## bismuth iron gallium oxide (Bi2FeGaO6) (space group P1)
r2SCAN results
site-averaged Fe spin moment (incl. induced contributions): 4.87 μ_B

## nickel hafnium fluoride (NiHfF6) (space group Fm-3m)
r2SCAN+U results
site-averaged Ni spin moment (incl. induced contributions): 2 μ_B